DFT results

With PBEsol on r2SCAN+rVV10 geometries, we obtain for perovskite BaTiO3 with 1 Y for Ti and 1 Nb for Ti in 8 formula units (lowest arrangement found, stress-free, space group Cm, pseudocubic axes a ≤ b ≤ c) (remark: not checked against measurements) a mean Born effective charge of O along a of -2.89 e, a mean Born effective charge of O along b of -2.89 e and a mean Born effective charge of O along c of -2.74 e.